First-principles data

Q: What does r2SCAN meta-GGA give for amorphous SiO2/HfO2 with a mixed-oxide dipole layer (75% Al, 25% Bi) (remark: a learned potential made the glass)?
A: The threshold shift is -0.132 V, the added thickness is 2.23 Å and the energy per cation from its crystalline oxide is 0.135 eV.